Crystal	Method	Remark	Base-10 logarithm of the forward reaction rate constant in s⁻¹ at 200 °C	Base-10 logarithm of the forward reaction rate constant in s⁻¹ at 300 °C	Base-10 logarithm of the forward reaction rate constant in s⁻¹ at 400 °C	log10 k<sub>b</sub> (s⁻¹ per site, unit coverages) at 300 °C
elementary step CH<sub>3</sub>CH<sub>2</sub>CH* → CH<sub>3</sub>CH<sub>2</sub>C* + H* on the Ru/Si-terminated (110) surface of RuSi in the CsCl structure type	harmonic transition-state theory on r2SCAN+rVV10//rev-vdW-DF2	the same calculation in rev-vdW-DF2 missed its lab check on barriers	11.3	11.6	11.8	9.8